DFT results

- am-InGaZnO4, Zn atom (neighbours O at 1.88, 1.89, 1.97 and 2.13 Å; nearest metal Ga at 2.92 Å; 4.53 Å from the defect) at an O vacancy (charge +1; the missing O was bonded to 1 Ga and 2 Zn; nearest metals Zn at 1.8 Å, Ga at 1.8 Å, Zn at 2.3 Å, Zn at 2.6 Å and Zn at 3.2 Å): HSE06 on r2SCAN geometries (remark: a learned potential made the glass; it may ionize in a larger cell; this form is never the stable one in HSE06) net s spin on the atom (in its PAW sphere) 0.003 electrons, net p spin on the atom (in its PAW sphere) 0.003 electrons, net d spin on the atom (in its PAW sphere) 0.001 electrons